Computed values

According to GGA-PBEsol, a Cu atom occupying an Ag lattice site in Au-Ag-Ga compound Au₅AgGa₂ in No. 140 (1 in 4) has an energy of substitution of 0.0 eV.

According to GGA-PBEsol, a Hf atom occupying a vanadium lattice site (site 2 of 4) in calcium vanadium oxide (CaV₄O₁₀) in No. 6 (1 in 8) (remark: doubtful: the cell isn't fully relaxed) has an energy of substitution of -2.0 eV.

At the MS1 level, a Mg atom occupying an Ag lattice site in strontium silver vanadium oxide (SrAgVO₄) in No. 11 (1 in 4) (remark: doubtful: it includes the strain energy of another functional's geometry) shows an energy of substitution of -3.1 eV.

At the BEEF-vdW level, a W atom occupying a Ti lattice site (14-fold site) in AlCu₂InPt₂Ti₂ in No. 115 (1 in 8) (remark: doubtful) shows an energy of substitution of 2.5 eV.

At the optB88-vdW level, Sn substituting for Mg in Mg3La4 in Cmmm (1 in 12) (remark: doubtful: it includes the strain energy of another functional's geometry) shows an energy of substitution of -1.6 eV.

At the GGA-PBEsol level, a Nb atom occupying a W lattice site (site 2 of 2) in hafnium tungsten carbide (HfW₃C₄) in No. 2 (1 in 12) shows an energy of substitution of -1.8 eV.

According to HSE06 hybrid DFT, a Pb atom occupying a Sn lattice site in Cd₂PSb₃Sn₂ in No. 5 (1 in 8) (remark: doubtful: it includes the strain energy of another functional's geometry) has an energy of substitution of 0.6 eV.

According to GGA-PBEsol, Se substituting for Sb (next to 1 Al and 3 Ga) in Ga5Al3As6Sb2 in Pm (1 in 4) (remark: doubtful) has an energy of substitution of -0.3 eV.

According to vdW-DF3-opt2, a Cd atom occupying a Tc lattice site in CsCl-type TcV (1 in 16) (remark: doubtful: it includes the strain energy of another functional's geometry) has an energy of substitution of 2.3 eV.

According to PET-OMat-S (machine-learned potential), a Pb atom occupying an Al lattice site in Ni-Zn-Al compound Ni₃ZnAl₂ in No. 123 (1 in 8) has an energy of substitution of 3.0 eV.

According to r2SCAN meta-GGA, a Hf atom occupying an Al lattice site in β1-AlCu₃ (1 in 8) has an energy of substitution of 1.1 eV.

According to HSE06 hybrid DFT, a Sr atom occupying a Ba lattice site in BaCuP₃Si₂ in No. 11 (1 in 6) (remark: doubtful: it includes the strain energy of another functional's geometry) has an energy of substitution of 0.5 eV.

At the r2SCAN+D3(BJ)-ATM level, a Pt atom occupying an Au lattice site in Heusler Au₂InZr in No. 225 (1 in 16) (remark: doubtful) shows an energy of substitution of -1.0 eV.

At the HSE06 hybrid DFT level, an Ag atom occupying a Hg lattice site in copper mercury fluoride (CuHgF₅) in No. 12 (1 in 4) shows an energy of substitution of 1.1 eV.

According to optB88-vdW, a Pb atom occupying a Zr lattice site in zirconium titanium nitride (ZrTi₂N₃) in No. 164 (1 in 8) (remark: doubtful: it includes the strain energy of another functional's geometry) has an energy of substitution of 8.0 eV.

At the GGA-PBEsol level, Mg substituting for Tl in TlGeI3 in Pnma (1 in 8) shows an energy of substitution of 0.5 eV.